Computed values

cobalt disilicide (Fm-3m), He interstitial (He_i), preferred site, He with 8 Si and 6 Co as neighbors, referenced to gas-phase He by PBEsol on rescaled r2SCAN geometries (remark: not checked against measurements) => E_sol (no ZPE) 1.79 eV, E_sol incl. r2SCAN ZPE 1.92 eV
an extra La atom in amorphous Hf41Si11N48, relaxed from the largest voids, mean over sites by r2SCAN meta-GGA (remark: not checked against measurements; a learned potential made the glass) => incorporation energy with respect to bulk La -0.26 eV
excess Ni atom in non-crystalline GeO2, charge state q = +2, electron chemical potential at midgap, average over the cells' most stable sites by r2SCAN meta-GGA (remark: not checked against measurements; a learned potential made the glass) => incorporation energy with respect to bulk Ni 0.24 eV, E_sol (ref. free Ni atom) -4.35 eV
TaN (P-6m2), Pt on Ta's site by optB86b-vdW on r2SCAN geometries (remark: not checked against measurements) => defect formation energy of dissolved Pt, chemical potentials fixed by bulk Pt and bulk Ta 4.66 eV
Y2Si2O7 in non-crystalline form, one H2O molecule, lowest-energy site in one cell, centered 2.19 Å from the nearest atom of the pristine glass, shortest contact H–O 1.23 Å by r2SCAN on r2SCAN+rVV10 geometries (remark: not checked against measurements; a learned potential made the glass; for the intact gas, which may also react with the glass) => gas insertion energy E_ins (w.r.t. the free gas, negative for binding) -1.19 eV
Mo3Al (Pm-3n), Li substituting for Mo (Li_Mo), chemical potentials bounded by the elemental phases or spontaneous vacancy formation, competing compounds not considered by optB86b-vdW on r2SCAN geometries (remark: not checked against measurements) => dissolution energy of Li from bulk Li (Mo-rich) 1.75 eV, dissolution energy of Li from bulk Li (Al-rich) 1.45 eV
trimolybdenum silicide (Pm-3n), Cu substituting for Mo (Cu_Mo) by r2SCAN meta-GGA (remark: not checked against measurements) => defect formation energy of dissolved Cu, chemical potentials fixed by bulk Cu and bulk Mo 1.97 eV
extra iron atom in fluorosilicate glass (SiOF) with F content of 7%, q = 0, average of the lowest-energy sites of the cells by HSE06 on r2SCAN geometries (remark: not checked against measurements; the glass is a bond-switching model) => E_sol (ref. free Fe atom) -0.60 eV
isolated Sr atom dissolved in sp²-bonded a-BN, q = 0, average of the lowest-energy sites of the cells by DD-PBE0 on r2SCAN geometries (remark: not checked against measurements; the glass is a bond-switching model; the glass settled further in some cells) => E_sol (ref. free Sr atom) -3.58 eV
TiTaN2 (I41/amd), Fe substituting for Ta (Fe_Ta), chemically ordered alloy by optB86b-vdW on r2SCAN geometries (remark: not checked against measurements) => defect formation energy of dissolved Fe, chemical potentials fixed by bulk Fe and bulk Ta 2.08 eV
an extra Sb atom in amorphous SiBCN with 8% H, charge +3, Fermi level at mid-gap, mean over cells' lowest sites by r2SCAN meta-GGA (remark: not checked against measurements; the glass is a bond-switching model; the guest binds to a flaw of the glass in some cells; the glass settled further in some cells) => incorporation energy with respect to bulk Sb 3.37 eV, E_sol (ref. free Sb atom) 0.83 eV
WSi2 (I4/mmm), Y on W's site by RPBE on r2SCAN geometries (remark: not checked against measurements; may not be converged with the cell's size) => defect formation energy of dissolved Y, chemical potentials fixed by bulk Y and bulk W 2.54 eV